compound	symmetry	system	functional	remark	result
FeZr₂	I4/mcm, No. 140	-	LDA	-	mean density of states in a window of roughly ±0.2 eV centred on EF 1.003 states/eV per atom
VMoS₄	P6̄m2, No. 187	As substitutional on S (next to 3 V), 25% As	LDA	-	mean density of states in a window of roughly ±0.4 eV centred on EF 0.440 states/eV per atom; spin polarisation in the vicinity of the Fermi level 9.33 %; total magnetic moment per cell 0.283 μB; largest atomic spin magnetic moment 0.246 μB
ZrHfCa₂S₆	Pmc2₁, No. 26	-	PBEsol	-	calculated density 4.319 g cm⁻³; ⟨dNN⟩ 2.563 angstrom; lattice constant a 3.685 angstrom; cell parameter along the b axis 13.81 angstrom; lattice parameter c 8.191 angstrom; mean Zr–neighbor distance (6 nearest neighbors) 2.547 angstrom
CuScAsCl	R3m	sheet, 1 layer	PBE+D3(BJ)	-	⟨dNN⟩ 2.473 angstrom; vertical height h between the lowest and highest atoms 4.023 angstrom; lattice constant a 3.795 angstrom
GaAl3As3Bi	R3m	(11-20) surface, 8.3 Å film	r2SCAN	-	ionization potential (IP) 5.05 eV
niobium carbide	-	(0001) slab, about 9 Å thick, with Ta for the outermost Nb	PBEsol	-	calculated energy band gap 0.00 eV
Ti₂ZrHfO₈	C222, No. 21	-	PBE	-	atomic volume 13.0 Å3/atom
ordered HfSe₀.₅S₁.₅	-	two-dimensional (2D) nanosheet	TPSS	-	ionization potential (IP) 6.13 eV
VTaN₂	P6̄, No. 174	Sb substitutional on Ta (site 2 of 3), 16.7% Sb	rev-vdW-DF2	-	mean density of states in a window of roughly ±0.4 eV centred on EF 0.262 states/eV per atom
AlAgSSe	Cc, No. 9	(010) slab, 12.2 Å film	PBEsol	-	surface energy σ 0.42 J/m^2
Sr₃BaO₂I₄	Cm, No. 8	-	PBE	-	atomic volume 34.3 Å3/atom
Ti₃Sr₂BaO₉	P4/mmm, No. 123	neutral Ti-site vacancy (site 1 of 2), 30-atom cell	r2SCAN	doubtful: the cell's symmetry or starting geometry may have kept it from a lower structure	calculated maximum bandgap in the neighbourhood of the Fermi energy 1.758 eV; calculated gap between the highest occupied and lowest unoccupied levels 0.000 eV
ordered Sn₀.₅Si₀.₅C	R3m, No. 160	(112̄0) slab, 5.0 Å film	HSE06@PBE	-	calculated Eg (direct) 0.786 eV
chalcopyrite silver indium sulfide	-	(110) slab, 4.1 Å film	PBEsol+D3	-	ionization potential (IP) 6.08 eV
YSbI₆	R3, No. 146	two-dimensional (2D) nanosheet, 2 layers	HSE06@PBE	-	calculated energy band gap 3.40 eV
InTa₄Te₄Se₄	F4̄3m, No. 216	-	PBE	-	atomic volume 26.8 Å3/atom
PbMgO₂	P4/nmm, No. 129	(100) slab, 6.4 Å film	vdW-DF-cx	doubtful: it includes the strain energy of another functional's geometry	surface energy σ 0.98 J/m^2
SnZn₂GeO₆	R3, No. 146	-	MS2	-	calculated energy band gap 1.78 eV
WMoCuAl5	P4/mmm	Sn substituting for Al (next to 8 Al and 4 W), 1 in 20	PBEsol	-	lattice constant a 3.782 angstrom; lattice parameter c 8.220 angstrom; average bond length at the dopant site (12 nearest neighbors) 2.858 angstrom; volumetric strain based on volume per atom 1.657 %
GaAl2B2As5	Imm2	neutral As-on-Al antisite (site 2 of 2), 50-atom cell	PBEsol	-	mean outward relaxation of the nearest neighbours around the defect 0.121 angstrom; largest displacement of a host atom 0.140 angstrom
ordered Mo₀.₂₅W₀.₇₅O₃	Im3̄m, No. 229	-	PBE	doubtful	electron effective mass m* 0.23 m₀
HfZrO4	I41/a	-	HSE03	-	calculated energy band gap 5.71 eV
Al₃PAs₂	P3m1, No. 156	neutral P-on-Al antisite (next to 3 As and 1 P), under +1.2% of biaxial strain in the (0001) plane ({111} on the underlying cubic axes), 24-atom cell, from the pure elements	LAK	doubtful: it includes the strain energy of another functional's geometry	formation enthalpy 3.24 eV
beta-silver telluride	-	(001) slab, 15.2 Å film	PBEsol	-	surface energy σ 0.49 J/m^2